First-principles data

amorphous Hf0.82Ta0.18O2.09 / r2SCAN+rVV10 (remark: a learned potential made the glass) / ion-clamped dielectric constant: 4.46 / static dielectric constant: 20.2
amorphous Ge0.13Sb0.46Se0.41 / r2SCAN+rVV10 (remark: a learned potential made the glass; its conductivities tend to be high) / Cahill minimum lattice thermal conductivity at room temperature: 0.29 W/m·K / Cahill-Pohl minimum thermal conductivity at high temperature: 0.29 W/m·K / longitudinal acoustic velocity: 2.42 km s⁻¹ / transverse speed of sound: 1.32 km s⁻¹
amorphous O-Hf (33.3 at.% Hf, balance O), silicon at the oxygen position / DFT-HSE06 (remark: this method missed its lab check; a learned potential made the glass) / 1σ site-to-site variation in the vertical trap level above EV, charge state change -2 to -1: 0.58 eV
amorphous Ta0.4Si0.39Hf0.21O2.2 / r2SCAN+rVV10 (remark: a learned potential made the glass) / mean Born effective charge of hafnium: 4.75 e / mean Born effective charge of oxygen: -2.13 e / mean Born effective charge of silicon: 3.70 e / mean Born effective charge of tantalum: 5.58 e
amorphous carbon-hydrogen (84 at.% C and 16 at.% H, 2.822 g/cc) / r2SCAN+rVV10 (remark: a learned potential made the glass; the glass is under strong stress) / Cahill minimum lattice thermal conductivity at room temperature: 1.9 W/m·K / Cahill-Pohl minimum thermal conductivity at high temperature: 5.5 W/m·K / longitudinal acoustic velocity: 14.7 km s⁻¹ / transverse speed of sound: 8.89 km s⁻¹
amorphous Zr64Hf36 oxide / r2SCAN+rVV10 (remark: a learned potential made the glass; this method failed its lab check; its conductivities tend to be low) / 100 K thermal conductivity by the Allen-Feldman (AF) method: 0.445 W/m·K / 150 K thermal conductivity by the Allen-Feldman (AF) method: 0.638 W/m·K / 200 K thermal conductivity by the Allen-Feldman (AF) method: 0.779 W/m·K / 250 K thermal conductivity by the Allen-Feldman (AF) method: 0.878 W/m·K / 400 K thermal conductivity by the Allen-Feldman (AF) method: 1.04 W/m·K / 500 K thermal conductivity by the Allen-Feldman (AF) method: 1.08 W/m·K
amorphous Sn0.11Ge0.24Te0.27Se0.38 / r2SCAN+rVV10 (remark: a learned potential made the glass; its conductivities tend to be high) / Cahill minimum lattice thermal conductivity at room temperature: 0.27 W/m·K / Cahill-Pohl minimum thermal conductivity at high temperature: 0.28 W/m·K / longitudinal acoustic velocity: 2.36 km s⁻¹ / transverse speed of sound: 1.27 km s⁻¹
amorphous Ta0.69Ti0.21Zr0.1 / DFT-r2SCAN (remark: a learned potential made the glass; some cells are partly ordered) / density: 12.8 g/cm^3
amorphous O-Al-P (16.7 at.% Al and 16.7 at.% P, balance O) / r2SCAN+rVV10 (remark: a learned potential made the glass) / density: 2.49 g/cm^3
amorphous Ga2O3, Ga vacancy / DFT-HSE06 (remark: this method missed its lab check; a learned potential made the glass) / 1σ site-to-site variation in the vertical trap level above EV, charge state change -2 to -3: 0.61 eV
amorphous Ti0.61Hf0.31Pb0.08O1.92 / r2SCAN+rVV10 (remark: a learned potential made the glass; this method failed its lab check; its conductivities tend to be low) / thermal conductivity at room temperature from Allen-Feldman theory: 0.899 W/m·K / thermal diffusivity at room temperature: 0.352 mm²/s
amorphous Si17Se83 / DFT-r2SCAN (remark: a learned potential made the glass) / static dielectric constant: 6.543
amorphous Ti0.55La0.27Nb0.18 / DFT-r2SCAN (remark: a learned potential made the glass; the alloy has partly unmixed) / constant-volume specific heat (harmonic approximation, 500 K): 0.304 J/g·K / constant-volume specific heat (harmonic approximation, 600 K): 0.306 J/g·K
amorphous Zr-N (20 at.% N, balance Zr) / DFT-r2SCAN (remark: a learned potential made the glass) / constant-volume specific heat (harmonic approximation, 100 K): 0.186 J/g·K / constant-volume specific heat (harmonic approximation, 150 K): 0.237 J/g·K / constant-volume specific heat (harmonic approximation, 200 K): 0.267 J/g·K / constant-volume specific heat (harmonic approximation, 250 K): 0.284 J/g·K / constant-volume specific heat (harmonic approximation, 300 K): 0.296 J/g·K / constant-volume specific heat (harmonic approximation, 400 K): 0.309 J/g·K
amorphous hafnium aluminum zirconium silicon oxynitride (Al/(Hf+Al+Zr+Si) = 0.2, Zr/(Hf+Al+Zr+Si) = 0.14, Si/(Hf+Al+Zr+Si) = 0.06, N/(N+O) = 0.49) / r2SCAN+rVV10 (remark: a learned potential made the glass) / mean Born effective charge of aluminum: 2.96 e / mean Born effective charge of hafnium: 4.76 e / mean Born effective charge of nitrogen: -3.12 e / mean Born effective charge of oxygen: -2.59 e / mean Born effective charge of silicon: 3.30 e / mean Born effective charge of zirconium: 4.93 e
amorphous silicon-carbon-nitrogen-hydrogen (14 at.% Si, 68 at.% C, 13 at.% N and 5 at.% H, 2.509 g/cc) / r2SCAN+rVV10 (remark: a learned potential made the glass) / Young modulus: 251.528 GPa / average CN: 3.254 / average distance between bonded atoms: 1.571 Å / energy of formation: 0.231 eV per atom / p: -0.077 GPa